First-principles data

| Compound | Space group | System | Functional | Result |
|---|---|---|---|---|
| tetragonal Al2Zn4Ca | I4/mmm, no. 139 | V_{Ca}^{0} defect, simulation box of 28 atoms | r2SCAN | density of states within about 0.4 eV of the Fermi level 0.311 states/eV per atom |
| tetragonal Ga2IrFe2RuTi2 | P-4m2, no. 115 | - | OFR2 | density of states within about 0.4 eV of the Fermi level 0.716 states/eV per atom; spin polarisation near the Fermi level -29.48 %; largest spin moment on one atom 0.410 μB |
| spinel VMg2O4 | - | Ti_{V} defect, 1 out of 4 | PBEsol | density of states within about 0.4 eV of the Fermi level 0.284 states/eV per atom; spin polarisation near the Fermi level 99.83 %; net spin moment of the cell 3 μB; largest spin moment on one atom 0.822 μB |
| hexagonal SnPdAg2 | P-6m2, no. 187 | - | r2SCAN | density of states within about 0.4 eV of the Fermi level 0.452 states/eV per atom |
| orthorhombic InAg3 | Pmmn, no. 59 | - | PBEsol | density of states within about 0.4 eV of the Fermi level 0.289 states/eV per atom |
| CoNiCuAl2 | P3m1 | Li substituting for Cu, 1 in 6 | BLYP | density of states within about 0.4 eV of the Fermi level 0.577 states/eV per atom |
| Sr3Ag8Sn | Cm | neutral Ar interstitial, 36-atom cell | r2SCAN | density of states within about 0.4 eV of the Fermi level 0.382 states/eV per atom |
| rhombohedral Co2IrSc4 | R-3m, no. 166 | - | r2SCAN+rVV10 | density of states within about 0.4 eV of the Fermi level 0.611 states/eV per atom |
| trigonal SnNbS2Se2 | P-3m1, no. 164 | Sb_{Sn} defect, 1 out of 4 | SCAN+rVV10 | density of states within about 0.4 eV of the Fermi level 0.368 states/eV per atom |
| tetragonal Ni9CoMn2 | P4/mmm, no. 123 | Mo_{Mn} defect, 1 out of 8 | r2SCAN | density of states within about 0.4 eV of the Fermi level 0.758 states/eV per atom; spin polarisation near the Fermi level -46.40 %; net spin moment of the cell 58.24 μB; largest spin moment on one atom 3.712 μB |
| cubic Sn2Ir | Fm-3m, no. 225 | In_{Ir} defect, 1 out of 8 | MN15-L | density of states within about 0.4 eV of the Fermi level 0.338 states/eV per atom |
| Rb2VBr6 | Fm-3m | neutral He interstitial, 36-atom cell | PBEsol | density of states within about 0.4 eV of the Fermi level 0.431 states/eV per atom; spin polarisation near the Fermi level 97.02 %; net spin moment of the cell 4 μB; largest spin moment on one atom 1.069 μB |
| monoclinic Sn5Se6 | C2/m, no. 12 | In_{Sn} defect (site 3 of 3), 5% In doping | HSE06 | density of states within about 0.4 eV of the Fermi level 0.322 states/eV per atom |
| orthorhombic Pd13Pt3 | Amm2, no. 38 | - | r2SCAN-L | density of states within about 0.4 eV of the Fermi level 1.681 states/eV per atom |
| monoclinic In3Cu8Ag | Cm, no. 8 | V_{Cu}^{0} defect (site 2 of 4), simulation box of 36 atoms | HSE06 | density of states within about 0.4 eV of the Fermi level 0.316 states/eV per atom |
| orthorhombic Al4CuNi2Ir | Pmm2, no. 25 | Cu_{Ir}^{0} defect (next to 8 Al, 3 Cu and 3 Ir), simulation box of 32 atoms | LDA | density of states within about 0.4 eV of the Fermi level 0.323 states/eV per atom |